GaAs [F-43m], ordered alloy with C on 1 of 8 Ga sites, neutral Ga7CAs8 cell of symmetry F-43m, in tension along [111], other stresses relaxed
functional: r2SCAN
remark: run without spin, though a magnetic state lies lower at the highest stress
distance between the C-As neighbours that the load stretches most (at 10% tensile strain): 3.082 Å
distance between the C-As neighbours that the load stretches most (at 10.6% tensile strain): 3.207 Å
distance between the C-As neighbours that the load stretches most (at 11.2% tensile strain): 3.337 Å